DFT results

Ba2GeS4 (Pnma) / r2SCANh / formation enthalpy -1.73 eV atom⁻¹
Be2Co2Th (I4/mmm) / DFT-PBE / formation enthalpy -0.26 eV atom⁻¹
Sc9Y3Ge4 (P4mm) / DFT (r2SCAN) / density ρ 4.31 g/cm3 / E_hull (compound itself excluded from the hull) 62 meV/atom / crystal binding energy relative to isolated atoms 4.58 eV atom⁻¹ / DOS at the Fermi level 0.92 per eV per atom
MnOHCl (Pnma) / r2SCAN+U+rVV10 / density ρ 3.17 g/cm3 / E_hull (compound itself excluded from the hull) -26 meV/atom